First-principles data

Formula  Symmetry  Method  Result
monoclinic Ba2InGe2  C2/m  DFT (r2SCAN)  interband contribution to ε_2 at 3 eV 14; interband contribution to ε_2 at 5 eV 6.2
monoclinic Mg8CuAg2  C2/m  DFT (r2SCAN)  interband contribution to ε_2 at 0.5 eV 99; interband contribution to ε_2 at 0.75 eV 56; interband contribution to ε_2 at 1 eV 29; interband contribution to ε_2 at 1.25 eV 25; interband contribution to ε_2 at 1.5 eV 36; interband contribution to ε_2 at 2 eV 16
Zn8Ga  I4/mmm  DFT (r2SCAN)  interband contribution to ε_2 at 0.5 eV 163; interband contribution to ε_2 at 0.75 eV 45; interband contribution to ε_2 at 1 eV 19; interband contribution to ε_2 at 1.25 eV 9.6; interband contribution to ε_2 at 1.5 eV 6.3; interband contribution to ε_2 at 2 eV 4.2
orthorhombic TaFeCo  Imma  DFT (r2SCAN)  interband contribution to ε_2 at 0.5 eV 86; interband contribution to ε_2 at 0.75 eV 64; interband contribution to ε_2 at 1 eV 46; interband contribution to ε_2 at 1.25 eV 43; interband contribution to ε_2 at 1.5 eV 37; interband contribution to ε_2 at 2 eV 26
AgIn2Ga2  P4/mbm  DFT (r2SCAN)  interband contribution to ε_2 at 0.5 eV 168; interband contribution to ε_2 at 0.75 eV 98; interband contribution to ε_2 at 1 eV 83; interband contribution to ε_2 at 1.25 eV 57; interband contribution to ε_2 at 1.5 eV 34; interband contribution to ε_2 at 2 eV 20
orthorhombic MgB  Fmmm  DFT (r2SCAN)  interband contribution to ε_2 at 0.5 eV 34; interband contribution to ε_2 at 0.75 eV 36; interband contribution to ε_2 at 1 eV 45; interband contribution to ε_2 at 1.25 eV 37; interband contribution to ε_2 at 1.5 eV 17; interband contribution to ε_2 at 2 eV 6.1
monoclinic Th4OsRhTe2  P2/m  r²SCAN+rVV10  interband contribution to ε_2 at 0.5 eV 25; interband contribution to ε_2 at 0.75 eV 21; interband contribution to ε_2 at 1 eV 19; interband contribution to ε_2 at 1.25 eV 15; interband contribution to ε_2 at 1.5 eV 15; interband contribution to ε_2 at 2 eV 14
orthorhombic LaPd5Sn2  Immm  DFT (r2SCAN)  interband contribution to ε_2 at 0.5 eV 52; interband contribution to ε_2 at 0.75 eV 27; interband contribution to ε_2 at 1 eV 29; interband contribution to ε_2 at 1.25 eV 28; interband contribution to ε_2 at 1.5 eV 20; interband contribution to ε_2 at 2 eV 15
rhombohedral LaFeSi2  R-3m  DFT (r2SCAN)  interband contribution to ε_2 at 3 eV 9.9; interband contribution to ε_2 at 5 eV 11
Ni6ZnB3  Cmc21  DFT (r2SCAN)  interband contribution to ε_2 at 3 eV 10; interband contribution to ε_2 at 5 eV 9.1
orthorhombic Mg2Ag5Sn2  Amm2  DFT (r2SCAN)  interband contribution to ε_2 at 0.5 eV 49; interband contribution to ε_2 at 0.75 eV 51; interband contribution to ε_2 at 1 eV 46; interband contribution to ε_2 at 1.25 eV 41; interband contribution to ε_2 at 1.5 eV 35; interband contribution to ε_2 at 2 eV 22
hexagonal Zr3IrAu2Al3  P-62m  DFT (r2SCAN)  interband contribution to ε_2 at 3 eV 12; interband contribution to ε_2 at 5 eV 9.5
orthorhombic Nb12Zn3Sn  Pmmm  DFT (r2SCAN)  interband contribution to ε_2 at 3 eV 20; interband contribution to ε_2 at 5 eV 10
orthorhombic YPtGa  Pnma  DFT (r2SCAN)  interband contribution to ε_2 at 0.5 eV 76; interband contribution to ε_2 at 0.75 eV 57; interband contribution to ε_2 at 1 eV 34; interband contribution to ε_2 at 1.25 eV 22; interband contribution to ε_2 at 1.5 eV 14; interband contribution to ε_2 at 2 eV 13
rhombohedral BaCa2La  R3m  DFT (r2SCAN)  interband contribution to ε_2 at 3 eV 4.2; interband contribution to ε_2 at 5 eV 2.2
ScGaAl  P-6m2  DFT (r2SCAN)  interband contribution to ε_2 at 0.5 eV 15; interband contribution to ε_2 at 0.75 eV 21; interband contribution to ε_2 at 1 eV 29; interband contribution to ε_2 at 1.25 eV 30; interband contribution to ε_2 at 1.5 eV 27; interband contribution to ε_2 at 2 eV 20